At the DFT-PBEsol level, BaGe₃Se₂Te₂ (Pm, no. 6) (remark: doubtful: the cell and its end members may not have kept one structure) shows an alloy formation enthalpy from the Pm parent compounds BaGe₃Se₄ and BaGe₃Te₄ of -17.12 meV atom⁻¹.
At the DFT-PBEsol level, Ba₂Ge₆SeTe₇ (Cm, no. 8) (remark: doubtful: the cell and its end members may not have kept one structure) shows an alloy formation enthalpy from the Pm parent compounds BaGe₃Se₄ and BaGe₃Te₄ of 13.54 meV atom⁻¹.